Computed values

formula & symmetry & system & method & remark & result \\
\hline
tetragonal PuNiSi3 & I4mm & H at an interstitial site (H_i) & r²SCAN & - & H binding energy (one added atom) -0.75 eV; relaxation volume of one H interstitial 2.8 Å³; difference in total cell magnetic moment (with minus without one interstitial H atom) 0.47 μ_B \\
tetragonal WRe2AlSi & I4mm & H at an interstitial site (H_i) & r²SCAN & - & H binding energy (one added atom) -1.06 eV; relaxation volume of one H interstitial 2.5 Å³; difference in total cell magnetic moment (with minus without one interstitial H atom) 0.00 μ_B \\
tetragonal Tb2MgNi2 & P4/mbm & H at an interstitial site (H_i) & r²SCAN & 4f moments left out & H binding energy (one added atom) 0.60 eV; relaxation volume of one H interstitial -1.2 Å³; difference in total cell magnetic moment (with minus without one interstitial H atom) 0.00 μ_B \\
orthorhombic LuZrPd2 & Pmmn & H at an interstitial site (H_i) & r²SCAN & - & H binding energy (one added atom) 0.44 eV; relaxation volume of one H interstitial -0.1 Å³; difference in total cell magnetic moment (with minus without one interstitial H atom) 0.00 μ_B \\
tetragonal Tb5MgNi2 & I4/mcm & H at an interstitial site (H_i) & r²SCAN & 4f moments left out & H binding energy (one added atom) 1.09 eV; relaxation volume of one H interstitial -1.3 Å³; difference in total cell magnetic moment (with minus without one interstitial H atom) 0.00 μ_B \\
tetragonal NbGeAs & P4/nmm & H at an interstitial site (H_i) & r²SCAN & - & H binding energy (one added atom) -1.24 eV; relaxation volume of one H interstitial 6.7 Å³; difference in total cell magnetic moment (with minus without one interstitial H atom) 0.00 μ_B \\
cubic Dy3Ni6Si2 & Im-3m & H at an interstitial site (H_i) & r²SCAN & 4f moments left out & H binding energy (one added atom) 1.02 eV; relaxation volume of one H interstitial -0.6 Å³; difference in total cell magnetic moment (with minus without one interstitial H atom) 0.00 μ_B \\
monoclinic LuPt2Si2 & C2/m & H at an interstitial site (H_i) & r²SCAN & - & H binding energy (one added atom) -0.65 eV; relaxation volume of one H interstitial 2.2 Å³; difference in total cell magnetic moment (with minus without one interstitial H atom) 0.00 μ_B \\
tetragonal ReAlSi & P4/nmm & H at an interstitial site (H_i) & r²SCAN & - & H binding energy (one added atom) -1.58 eV; relaxation volume of one H interstitial 3.3 Å³; difference in total cell magnetic moment (with minus without one interstitial H atom) 0.00 μ_B \\
half-Heusler ErNiSb & F-43m & H at an interstitial site (H_i) & r²SCAN & 4f moments left out & H binding energy (one added atom) -0.90 eV; difference in total cell magnetic moment (with minus without one interstitial H atom) 0.00 μ_B \\
orthorhombic SrLaAl6 & Amm2 & H at an interstitial site (H_i) & r²SCAN & - & H binding energy (one added atom) 0.37 eV; relaxation volume of one H interstitial -0.6 Å³; difference in total cell magnetic moment (with minus without one interstitial H atom) 0.00 μ_B \\
orthorhombic La2Ni3 & Cmce & H at an interstitial site (H_i) & r²SCAN & - & H binding energy (one added atom) 0.50 eV; relaxation volume of one H interstitial 2.7 Å³; difference in total cell magnetic moment (with minus without one interstitial H atom) 0.00 μ_B \\
orthorhombic Lu3Pt & Pnma & H at an interstitial site (H_i) & r²SCAN & - & H binding energy (one added atom) 0.92 eV; relaxation volume of one H interstitial 4.3 Å³; difference in total cell magnetic moment (with minus without one interstitial H atom) -0.31 μ_B \\
hexagonal Os3IrB4 & P-6m2 & H at an interstitial site (H_i) & PBEsol & - & H binding energy (one added atom) -1.27 eV; relaxation volume of one H interstitial 3.1 Å³; difference in total cell magnetic moment (with minus without one interstitial H atom) 0.00 μ_B \\
tetragonal TbSc2Ni3Sb3 & I-4m2 & H at an interstitial site (H_i) & r²SCAN & 4f moments left out & H binding energy (one added atom) -0.88 eV; relaxation volume of one H interstitial 6.5 Å³; difference in total cell magnetic moment (with minus without one interstitial H atom) 0.94 μ_B \\
CaCu5Sb & P21/m & interstitial H & r²SCAN & - & H binding energy (one added atom) -0.06 eV; relaxation volume of one H interstitial 1.4 Å³; difference in total cell magnetic moment (with minus without one interstitial H atom) 0.00 μ_B \\
hexagonal CaHoAl6 & P-6m2 & H at an interstitial site (H_i) & r²SCAN & 4f moments left out & H binding energy (one added atom) -0.05 eV; relaxation volume of one H interstitial 2.3 Å³; difference in total cell magnetic moment (with minus without one interstitial H atom) 0.00 μ_B \\
tetragonal GdCoGa5 & P4/mmm & H at an interstitial site (H_i) & r²SCAN & - & H binding energy (one added atom) -0.56 eV; relaxation volume of one H interstitial 3.4 Å³; difference in total cell magnetic moment (with minus without one interstitial H atom) 0.04 μ_B \\
γ1-Cu9Al4 & - & H at an interstitial site (H_i) & r²SCAN & - & H binding energy (one added atom) -0.46 eV; relaxation volume of one H interstitial 3.2 Å³; difference in total cell magnetic moment (with minus without one interstitial H atom) 0.00 μ_B \\
cubic CaYNi4 & F-43m & H at an interstitial site (H_i) & PBE & - & H binding energy (one added atom) 0.35 eV; relaxation volume of one H interstitial 4.9 Å³; difference in total cell magnetic moment (with minus without one interstitial H atom) 0.00 μ_B \\
cubic Ir2BeAl & Fm-3m & H at an interstitial site (H_i) & r²SCAN & - & H binding energy (one added atom) -0.74 eV; relaxation volume of one H interstitial 3.4 Å³; difference in total cell magnetic moment (with minus without one interstitial H atom) 0.00 μ_B \\
orthorhombic PrYPd2 & Pmmn & H at an interstitial site (H_i) & r²SCAN & 4f moments left out & H binding energy (one added atom) 0.46 eV; relaxation volume of one H interstitial 1.3 Å³; difference in total cell magnetic moment (with minus without one interstitial H atom) 0.00 μ_B \\
orthorhombic LuNiGa2 & Cmcm & H at an interstitial site (H_i) & r²SCAN & - & H binding energy (one added atom) 0.01 eV; relaxation volume of one H interstitial 2.0 Å³; difference in total cell magnetic moment (with minus without one interstitial H atom) 0.00 μ_B \\
ScMg2 & P-3m1 & interstitial H & r²SCAN & - & H binding energy (one added atom) 1.04 eV; relaxation volume of one H interstitial 3.3 Å³; difference in total cell magnetic moment (with minus without one interstitial H atom) -1.28 μ_B \\
SmPt2B2C & I4/mmm & interstitial H & r²SCAN & 4f moments left out & H binding energy (one added atom) -1.16 eV; relaxation volume of one H interstitial 2.8 Å³; difference in total cell magnetic moment (with minus without one interstitial H atom) 0.00 μ_B \\
NdIrSi3 & I4mm & interstitial H & r²SCAN & 4f moments left out & H binding energy (one added atom) -0.58 eV; relaxation volume of one H interstitial 3.9 Å³; difference in total cell magnetic moment (with minus without one interstitial H atom) 0.00 μ_B \\
orthorhombic Ca3Pd & Pnma & H at an interstitial site (H_i) & r²SCAN & - & H binding energy (one added atom) 0.83 eV; relaxation volume of one H interstitial -8.9 Å³; difference in total cell magnetic moment (with minus without one interstitial H atom) 0.00 μ_B \\
cubic SrPrAl4 & F-43m & H at an interstitial site (H_i) & r²SCAN & 4f moments left out & H binding energy (one added atom) -0.04 eV; relaxation volume of one H interstitial 3.5 Å³; difference in total cell magnetic moment (with minus without one interstitial H atom) 0.00 μ_B \\
ZrTa3C4 & R-3m & interstitial H & r²SCAN & - & H binding energy (one added atom) -1.57 eV; relaxation volume of one H interstitial 2.8 Å³; difference in total cell magnetic moment (with minus without one interstitial H atom) 0.00 μ_B \\
tetragonal BaCaPt & I4/mmm & H at an interstitial site (H_i) & PBE & - & H binding energy (one added atom) 0.75 eV; relaxation volume of one H interstitial -2.7 Å³; difference in total cell magnetic moment (with minus without one interstitial H atom) 0.00 μ_B \\
delta-Ni2Al3 & - & H at an interstitial site (H_i) & r²SCAN & - & H binding energy (one added atom) -0.37 eV; relaxation volume of one H interstitial 2.0 Å³; difference in total cell magnetic moment (with minus without one interstitial H atom) 0.00 μ_B \\
cubic ScMg3 & I-43m & H at an interstitial site (H_i) & r²SCAN & - & H binding energy (one added atom) 1.10 eV; relaxation volume of one H interstitial 1.2 Å³; difference in total cell magnetic moment (with minus without one interstitial H atom) 0.00 μ_B \\